First-principles data

PBE run on Si4C3Ge (space group P-43m), B on the C site, sublattice concentration 1/12 finished: average DOS within approximately ±0.4 eV of the Fermi level = 0.176 states/eV per atom
PBE run on Cu2GaAlS4 (space group I-4), Ge on the Al site, sublattice concentration 1/4 finished: substitution energy E_sub = 2.68 eV
LDA run on CdTe, neutral missing Te atom, Cd-rich environment, 32 atoms per supercell (remark: doubtful) finished: defect formation energy = 2.03 eV
r2SCAN run on CoNiSi4 (space group R-3m), (11-20) surface, 9.4 Å film finished: average DOS within approximately ±0.2 eV of the Fermi level = 0.360 states/eV per atom
PET-MAD-S 1.6 (machine-learned potential) run on C14 SrMg2, (10-10)-oriented surface, film thickness 5.6 Å finished: E_surf = 0.57 J m-2
HSE06@PBE run on LaYO3 (space group P3m1), neutral missing O atom (3-fold site), 30-atom supercell finished: calculated maximum gap around the Fermi energy = 3.955 eV, calculated E_gap (HOMO-LUMO) = 1.789 eV
vdW-DF-C09 run on Zr3TiSe8 (space group Pmm2), sheet, 1 layer (remark: doubtful) finished: electron affinity (EA) = 5.45 eV
PBE run on La3YAl4O12 (space group Im-3m) finished: mean atomic volume = 10.9 Å³ per atom
PBEsol run on NaAuCu2Hg2I8 (space group F222) finished: hole effective mass mh* harmonically averaged over directions = 0.480 m_e
rev-vdW-DF2 run on BN (space group P-6m2), two-dimensional crystal, thickness of 3 layers (remark: without LO-TO splitting) finished: top zone-centre optical mode = 1344 cm-1
PBEsol run on Cd5SSe2Te2 (space group R3m), (11-20)-oriented surface, film thickness 4.5 Å (remark: doubtful: it includes the strain energy of another functional's geometry) finished: E_surf = 0.23 J m-2
PBE run on FeAlF5 (space group Immm), (100) surface, 9.0 Å film finished: magnetic moment per atom = 0.57 μ_B/atom